DFT results

Compound  System  Theory  Remark  Result
indium gallium oxide (amorphous, 1 In per 1 Ga)  O atom (bonded to 2 In and 2 Ga; to 2 In and 1 Ga without the defect; 3.85 Å from the defect) at interstitial H (charge -1; as H on metal; nearest metals Ga at 1.8 Å, In at 1.9 Å, In at 3.0 Å, In at 3.6 Å and In at 3.7 Å)  r²SCAN  such values missed their lab check; a learned potential made the glass; usually not the lowest form at this charge; includes a lasting rearrangement of the glass  quadrupole coupling C_Q of ¹⁷O -1.23 MHz; field-gradient asymmetry η 0.26
reaction SiH3Cl* → SiH3* + Cl* on Si-terminated PtSi(011) (axes b < a < c) precovered with 6.3 Cl per nm²  1.58 nm² of surface per periodic cell  RPBE//rev-vdW-DF2  the layer rearranges into a higher form than its reference, and a lower one may exist; the surface itself rearranges  reverse activation barrier from the separately adsorbed products 1.47 eV